Simulation summary

formula & symmetry & system & method & remark & result \\
\hline
Ru$_{2}$Al$_{3}$ & I4/mmm & free-standing (110) slab, 0.65 nm thick,, 3-monolayer film, J ∥ [1$\bar{1}$0], 300 K & PBEsol on rescaled r2SCAN geometries & not checked against measurements & ballistic conductance per width G/W at -0.2 eV relative to the Fermi level 5.28 G₀/nm; ballistic conductance per width G/W at -0.1 eV relative to the Fermi level 5.97 G₀/nm; ballistic conductance per width G/W at +0.1 eV relative to the Fermi level 5.11 G₀/nm; ballistic conductance per width G/W at +0.2 eV relative to the Fermi level 5.29 G₀/nm \\
WSi$_{2}$ & I4/mmm & free-standing (110) slab, 1.14 nm thick,, 5 atomic planes, ordered array of 5.6 O adatoms per nm² on the upper surface, at 300 K, current flow in the [1$\bar{1}$0] direction & PBEsol on rescaled r2SCAN geometries & not checked against measurements & ballistic conductance per width G/W at -0.2 eV relative to the Fermi level 5.96 G₀/nm; ballistic conductance per width G/W at -0.1 eV relative to the Fermi level 6.02 G₀/nm; ballistic conductance per width G/W at +0.1 eV relative to the Fermi level 5.45 G₀/nm; ballistic conductance per width G/W at +0.2 eV relative to the Fermi level 5.01 G₀/nm \\
Mo$_{3}$Si & Pm$\bar{3}$n & free-standing (110) slab, 1.12 nm thick,, thickness 13 atomic layers, two Si-terminated surfaces, T = 300 K, I ∥ [001] & PBEsol on rescaled r2SCAN geometries & not checked against measurements & G$_{ball}$/W 8.21 G₀/nm; ballistic electrical conductance divided by cross-section area 0.569 ×10¹⁵ S/m²; ballistic conductance per unit area normalised by its bulk value 0.702; conductivity relative to bulk at the same constant relaxation time 0.468 \\